Calculated properties

## Suzuki-type Li6VCl8, Va(Cl)^× (5-fold site), 30-atom cell, from the pure elements
PBE results
remark: doubtful: it includes the strain energy of another functional's geometry
ΔEf: 4.09 eV